rutile TiO2 with 1 Ca for Ti and 1 O vacancy in 16 formula units, lowest arrangement found, stress-free, space group Fmm2 by r²SCAN+rVV10 (remark: not checked against measurements; the rutile cell can't hold a distortion that may lower it) => O character of the VBM 0.98, fraction of Ti character at the bottom of the conduction band 0.94, fraction of O character at the bottom of the conduction band 0.06
unfunctionalized TiN(100), ordered monolayer of the phosphonic acid C18H39O3P (R-PO(OH)2 → RPO3* + H2, R = octadecyl), molecular coverage 3.74 nm⁻², 1 per periodic cell by rev-vdW-DF2 (remark: this kind of calculation missed its lab check; such tilts were far too large) => angle between the chain axis and the surface normal 48 deg
the reaction RuCp2* + H* → Ru(Cp)* + CpH* on Ru(0001) precovered with 7.5 H per nm², 1.59 nm² cell by optB88-vdW//rev-vdW-DF2 (remark: the same calculation in rev-vdW-DF2 missed its lab check on clean surfaces' barriers; the path may rise further; only an estimate, as no saddle converged) => E_TS − E_IS, with the reactants adsorbed separately as the initial state 1.99 eV
uncharged aqueous species [WF6(H2O)], capped trigonal prismatic, singlet by B3LYP-D4/C-PCM with 12 explicit outer waters (remark: a species often fell apart among outer waters) => mean bond length ⟨W–F⟩ 1.896 Å, mean W–O(H2O) bond length 2.070 Å, number of solute–H···OH₂ hydrogen bonds to the outer waters 2, H-bond count with outer waters (solute as acceptor) 1
hydroxylated monoclinic HfO2(-111), with 2.3 terminal OH and 2.3 bridging OH per nm², reaction O-H* + Zr(NMe2)4 → O-Zr(NMe2)3* + HNMe2 (first ligand exchange), 1.31 nm² cell by ωB97M-V//r²SCAN+rVV10 (remark: not checked against measurements; includes a rearrangement after desorption) => desorption energy of the gas-phase product -0.03 eV
polar orthorhombic (Pca21) HfO2 with Ba on 3.12% of the cation sites and compensating vacancies on 1.56% of the O sites, (001) film at +3% biaxial strain, one quasi-random Hf31BaO63 cell by r²SCAN+rVV10 (remark: not checked against measurements) => computed E_g (counting any defect levels) 4.20 eV
MoC in P-6m2, Cu migration by the vacancy mechanism, on C's site, paired with a vacancy of C by PBEsol on r²SCAN geometries (remark: the same calculation in r2SCAN missed its lab check) => activation energy of diffusion at a fixed vacancy concentration 1.53 eV
amorphous In-Zn oxide (In:Zn = 1:3), Zn atom (neighbours O at 1.90, 1.95, 2.03 and 2.14 Å; H at 2.02 Å; nearest metal Zn at 2.83 Å; 2.02 Å from the defect) at interstitial H (charge 0; as H on metal; nearest metals Zn at 1.7 Å, Zn at 2.0 Å, Zn at 2.0 Å, Zn at 2.7 Å and Zn at 3.1 Å) by r2SCAN (remark: a learned potential made the glass; the structure isn't a minimum in HSE06; this form is never the stable one in HSE06) => s contribution to the local spin moment in the PAW sphere -0.005 electrons, p-electron spin moment of the atom within its PAW sphere -0.005 electrons, spin-up minus spin-down d occupation in the atom's PAW sphere 0.018 electrons
one chlorine atom introduced into the amorphous Ta4N5 structure, in equilibrium with ideal Cl2(g), most favorable site 50% filled, mean across cells by r2SCAN (remark: not checked against measurements; a most stable site has a host atom moved to another place, and a lower one may have been missed; the glass itself settled at a site, which makes this unsure; a learned potential made the glass) => decadic logarithm of the 25 °C gas pressure in bars -13.7, decadic logarithm of the 100 °C gas pressure in bars -9.0, decadic logarithm of the 400 °C gas pressure in bars -0.8
gas-phase reaction Ru(cymene) + Si(OH)(NH2)3 → RuH(OSi(NH2)3)(cymene), second reactant: a molecular model of a silanol on nitride; surface modeled: silicon nitride; cymene: p-cymene by ωB97X-D3(BJ) => r_H–O (broken bond, product geometry) 2.43 Å, Mayer bond order between the formerly bonded H and O atoms in the product 0.00, r_Ru–H (new bond, product geometry) 1.60 Å, MBO of the newly formed Ru–H bond in the product 0.93, r_Ru–O (new bond, product geometry) 1.94 Å, MBO of the newly formed Ru–O bond in the product 0.66
β-Si3N4(10-10) with 4.5 surface NH2 and 4.5 surface NH species per square nanometre, reaction NH2* + HCOOH → O2CH* + NH3 (surface group's replacement), in-plane supercell area 1.32 nm² by transition-state theory on ωB97M-V//r²SCAN+rVV10 with a CCSD(T) cluster correction (remark: not checked against measurements; a barrierless path may exist) => log10 r (r in s⁻¹ per free site), from the gas phase at 1 Torr and 100 °C -3.3, log10 r (r in s⁻¹ per free site), from the gas phase at 1 Torr and 200 °C -2.4, log10 r (r in s⁻¹ per free site), from the gas phase at 1 Torr and 300 °C -1.9, log10 r (r in s⁻¹ per free site), from the gas phase at 1 Torr and 400 °C -1.5, log10 of the rate constant in s⁻¹ from the adsorbed state at 100 °C -2.4, log10 of the rate constant in s⁻¹ from the adsorbed state at 200 °C 0.7
S substituting for Si at the (211) twin boundary in C11b MoSi2, one solute atom per 0.85 nm² by PBEsol (remark: not checked against measurements) => solute segregation energy to the energetically preferred site from a substitutional site in bulk MoSi2 (negative if bound) -1.09 eV
the aqueous cleavage of the Si-O bond of Si(OH)3-OSiH3 (a cluster model of SiO2) by H2F3⁻, 3 further explicit waters, etchant at 1 mol/L, associative path by ωB97M-V/C-PCM//B3LYP-D4 (remark: this method missed its lab check; the change with temperature is unreliable) => log10 k (Eyring, per bond, k in s⁻¹, 80 °C, 1 M etchant) 4.1
surface reaction SiH2OCH(CH2N(CH3)2)(CH3)(ads) → SiHOCH(CH2N(CH3)2)(CH3)(ads) + H(ads) on NiSi(111) (Ni/Si termination) by rev-vdW-DF2 (remark: the barrier may be too low, as DFT didn't follow the whole path) => Si–H distance in the transition state, breaking bond 2.17 Å, magnitude of the imaginary vibrational wavenumber at the saddle point, slab kept rigid 495 1/cm, Q_ads^TS (Bader, net) -0.06 e, zero-point energy contribution to the forward activation barrier -0.08 eV
a-InGaZnO4 at a low density of 4.75 g/cm³, O atom (of a hydroxyl; neighbours Ga at 1.87 Å (which has 4 O), Ga at 1.90 Å (4 O); H at 1.000 Å; 1.0 Å from the defect) at interstitial H (charge +1; as a hydroxyl; nearest metals Ga at 2.5 Å, Ga at 2.5 Å, Zn at 2.6 Å, In at 2.9 Å and In at 3.2 Å) by r²SCAN ΔSCF (remark: a learned potential made the glass; the structure isn't a minimum in HSE06; without the cell's charged background, about 0.2 eV higher per unit of positive charge) => core-electron binding energy shift ΔCEBE of O 1s from the O mean in the defect-free film 2.01 eV
the gas-phase dissociation GeF(OH)2⁻ → Ge(OH)2 + F⁻ by ωB97M-V//ωB97X-D3(BJ) (remark: not checked against measurements) => energy change on dissociation at 0 K 2.64 eV
gaseous CuCl(C2H4), name: chloro(ethylene)copper by ωB97M-V//ωB97X-D3(BJ) (remark: not checked against measurements; unsure, as CCSD(T) disagrees; the double hybrid and the other functionals disagree) => adiabatic ionization energy 9.44 eV
polar o-Hf0.5Zr0.5O2 with 6.25% of the cations replaced by Gd and 1.56% of the O sites left vacant as compensation, (111)-oriented film at 0% epitaxial strain, biaxial, one Hf15Zr15Gd2O63 special quasirandom structure, uniform switching in which polar layers become spacers and vice versa by LDA (remark: the same calculation in r2SCAN+rVV10 missed its lab check; real films switch at far lower fields) => E_c (intrinsic, max. path slope, forward) 9.8 MV/cm, homogeneous-switching coercive field from the path's steepest slope, backward 6.8 MV/cm
ZrN (zirconium nitride) in Fm-3m, free-standing 1.15 nm thick (100) film, 5-layer slab at 300 K, current in the [011] direction by r2SCAN (remark: not checked against measurements) => ballistic Landauer conductance per unit width at μ − E_F = -0.2 eV 14.4 G₀/nm, ballistic Landauer conductance per unit width at μ − E_F = -0.1 eV 14.9 G₀/nm, ballistic Landauer conductance per unit width at μ − E_F = +0.1 eV 15.3 G₀/nm, ballistic Landauer conductance per unit width at μ − E_F = +0.2 eV 15.1 G₀/nm
Pca2_1 Hf0.5Zr0.5O2 (011) slab in vacuum (8 cation layers), polar axis c, Hf and Zr in alternate planes, with 1 × (O replaced by NH) on each face per 37 Å² cell, faces named by its polarization as cut by r²SCAN+rVV10 (remark: not checked against measurements; the film left that phase as it relaxed, and what it became depends on the search) => average Bader charge per cation in cation layer 7 from the P+ surface 2.62 e, average Bader charge per cation in cation layer 8 from the P+ surface 2.59 e
Si(110) terminated with 1 ML H (one per top Si atom) and carrying an extra 6.4 H/nm², removal of one surface atom as SiH3(g), 1.25 nm² slab cell by HSE06//r²SCAN+rVV10 (remark: not checked against measurements; a rebuilt layer, which a real surface needn't reach; an upper bound) => lowest removal energy found among the sites, with any ligands supplied by the surface 3.08 eV
amorphous SiO2 with one OH group to six Si (modelled as Si36O75H6), reaction Si-O + H2O → Si-OH + H-O of one molecule with one Si-O bond, at one 1.62 Å bond picked as typical, with the attacked Si bonded to 4 O, and the leaving O to 2 Si at an angle of 131° to the bond by r²SCAN+rVV10 (remark: this method missed its lab check on reaction energies; the glass is a bond-switching model) => ΔG of reaction at 25 °C, 1 bar per gas 0.96 eV, ΔG of reaction at 400 °C, 1 bar per gas 1.57 eV, ΔG of reaction at 900 °C, 1 bar per gas 2.35 eV
gaseous NbBr2, name: niobium dibromide by binary-encounter-Bethe (BEB) theory on Hartree-Fock orbitals with an ωB97M-V threshold (remark: not checked against measurements; Hartree-Fock's electronic state may differ from DFT's) => Maxwellian electron-impact ionization rate coefficient at T_e = 2 eV 5.2e-16 m³/s, Maxwellian electron-impact ionization rate coefficient at T_e = 3 eV 3.9e-15 m³/s, Maxwellian electron-impact ionization rate coefficient at T_e = 5 eV 2.3e-14 m³/s, Maxwellian electron-impact ionization rate coefficient at T_e = 10 eV 1.1e-13 m³/s
monoclinic ZrO2 in P21/c, Te on O's site, charge 0, on the O site with 3 Zr at 2.05 to 2.16 Å, atom: Zr with 6 O at 2.04 to 2.42 Å and 1 Te at 2.61 Å, 2.6 Å from the defect by r²SCAN ΔSCF (remark: such values missed their lab check, which had only other elements) => Zr 3d binding energy shift with respect to the pristine bulk -0.70 eV, Zr 3d initial-state CLS vs. defect-free bulk -0.31 eV, final-state relaxation contribution to the Zr 3d BE shift from the perfect-lattice value -0.39 eV